Calculated properties

Formula  Space group  Case  Functional  Result  lab value
ordered Sn₀.₅Ge₀.₅  I-4m2  biaxially strained by -0.5% in the (110) plane  GFN1-xTB (tight binding)  mean atomic volume 19.9 Å³ per atom  -
Y₂HfTiO₇  Cm  -  PBE  a-axis lattice constant 6.821 Å; cell parameter along the b axis 9.519 Å; c-axis lattice parameter 5.448 Å; calculated density 4.932 g/cm³; average distance from each atom to its closest neighbor 1.956 Å; β (conventional cell) 100.7 °  -
CaLaAuSi₃  Amm2  biaxially strained by -2.25% in the (001) plane  TPSS  density of states within about 0.4 eV of the Fermi energy 0.414 states/eV per atom  -
Nd₂O₂Se  P-3m1  biaxially strained by +1% in the (0001) plane  r²SCAN  net spin moment 1.20 μ_B/atom  -
Al₃P₂As  C222  biaxially strained by +2.4% in the (001) plane  PBEsol  d_max from Al to its first coordination shell 2.458 Å; strain perpendicular to the (001) plane -2.550 %  -
spinel Fe₂TiO₄  Fd-3m  -  PBEsol  c44 53.17 GPa; max. atomic spin moment m_s 3.348 μB; isotropic Poisson ratio (VRH) 0.375; isotropic aggregate V_P 7.223 km s⁻¹; v_t (polycrystal) 3.227 km s⁻¹; elastic Debye temperature θ_D 494.0 K  longitudinal speed of sound = 5.68 km/s (spinel, polycrystal), transverse speed of sound = 2.33 km/s (spinel, polycrystal); Fe2TiO4 (phase not stated): ordered moment = 4.2 μB (for Fe, 4.2 K)
LiCaHgAl  F-43m  -  PBE  ΔE_f -0.26 eV/atom  -
Y₂PTe₂S  P-3m1  at 4 GPa  PBE  calculated energy band gap 0.00 eV  -